When a cadmium-for-thallium substitution (8-fold site) in shandite-type Pd₃Tl₂S₂ (1-in-8 replacement) is calculated with HSE12, the average DOS within approximately ±0.4 eV of the Fermi level is 0.327 states/eV per atom.
We ran r²SCAN+D3(BJ)-ATM on a phosphorus-for-nitrogen substitution in cubic Zr₆In₂N (Fm3̄m, #225) (1-in-4 replacement) and found that its substitutional energy is 1.43 eV.
We ran PET-OMat-S (machine-learned potential) on tetragonal ordered W₀.₅Mo₀.₅Si (P4mm, #99) and found that its minimum optical phonon frequency ω_min at the Γ point (imaginary modes negative) is 192.8 cm-1.
When a lanthanum-for-barium substitution in orthorhombic Ba₂Au₄Ga₃Sb (C222, #21) (1-in-6 replacement) is calculated with PBEsol, the substitutional energy is -0.21 eV.
When monoclinic MnCoO₄ (C2/m, #12) is calculated with HSE06+D3(BJ), the calculated largest spacing between adjacent energy levels near the Fermi level is 2.487 eV, the calculated HOMO-LUMO gap is 2.487 eV and the largest local spin magnetic moment μ_spin is 2.778 μB.
When trigonal Y₂Pt₄InGa(101̄0) surface (P3̄m1, #164) (11.5 Å thick) is calculated with optB86b-vdW, the E_vac − E_F is 3.94 eV.
When rhombohedral MgCdSn₂O₆ (R3, #146) is calculated with TASK, the m_h* (harmonic average over directions) is 2.079 m0.
We ran optPBE-vdW on monoclinic In₃Ga₂PAs₄(010) surface (Cm, #8) (4.2 Å thick) and found that its calculated bandgap is 1.61 eV.
When orthorhombic Ba₂SnBi₂(100) surface (Cmc2₁, #36) (7.0 Å thick) is calculated with HISS, the calculated lowest direct band-gap energy E_dir is 0.365 eV.
When a (101) film of Sr₂BiF₂ (roughly 8 angstroms thick, using the ordered phase's crystallographic axes) is calculated with LDA (remark: doubtful), the E_vac − E_F is 2.39 eV.
When a sheet of trigonal ZrSn₂Se₆ (P3̄1m, #162) (1 monolayer) is calculated with rVV10, the cleavage energy E_cl is 0.36 J m-2.
We ran PBEsol on monoclinic Sc₂Co₂RhSn₂ (Cm, #8) and found that its average DOS within approximately ±0.4 eV of the Fermi level is 0.640 states/eV per atom and its ΔH_mix relative to Sc₂Rh₃Sn₂ (R3m) and Sc₂Co₃Sn₂ (R3m) is 6.295 meV atom⁻¹.
When tetragonal TaFe₄Al₃(110) surface (P4/mmm, #123) (6.2 Å thick) is calculated with r²SCAN, the net magnetization is 0.97 μB per atom.
When the (001) surface of ScBN2 (C2/m) (14.6 Å film) is calculated with r²SCAN, the IP is 4.24 eV.
We ran OFR2 on a neutral missing carbon atom (next to 3 Hf, 2 Nb and 1 Ta) in triclinic Hf₃Ta₂NbC₆ (P1̄, #2) (24-atom supercell, referenced to the pure elements) (remark: doubtful: it includes the strain energy of another functional's geometry) and found that its energy of formation is 1.44 eV.
When W substituting for Ti in ZrTiPd2Cu2Al2 (P-4m2) (1 in 4) is calculated with r²SCAN, the substitutional energy is 2.34 eV.
We ran r²SCAN on a (10-10) film of La₂PdAl₆ (roughly 10 angstroms thick, using the ordered phase's crystallographic axes) and found that its E_vac − E_F is 3.09 eV.
When tetragonal Ti₂CoPd (P4/mmm, #123) is calculated with MACE-MPA-0 (machine-learned potential), the heat of formation is -0.45 eV per atom.
We ran r²SCAN on a neutral missing phosphorus atom (site 1 of 2) in hexagonal Sc₄P₃Te (P6₃/mmc, #194) (cell size N_atoms = 48) and found that its avg. 1NN radial relaxation around the defect (+ outward, − inward) is 0.105 Å and its maximum displacement of a host atom from its unrelaxed position is 0.105 Å.
When monoclinic HgSnS(010) surface (P2₁/m, #11) (11.9 Å thick) is calculated with HSEsol, the calculated lowest direct band-gap energy E_dir is 0.554 eV.
We ran PBEsol on rhombohedral Y₄Rh₂Au(101̄1) surface (R3̄m, #166) (8.2 Å thick) and found that its calculated bandgap is 0.00 eV.
When CaTl2I4 (C2/m) is calculated with SevenNet-l3i5 (machine-learned potential), the heat of formation is -1.18 eV per atom.
When tetragonal Sc₂Au₃Ag(110) surface (P4mm, #99) (12.4 Å thick) is calculated with r²SCAN, the surface energy per unit area is 1.20 J m-2.
When tetragonal Ti₅GaSb₂ (I4/mcm, #140) is calculated with r²SCAN+SOC, the average DOS within approximately ±0.4 eV of the Fermi level is 0.809 states/eV per atom.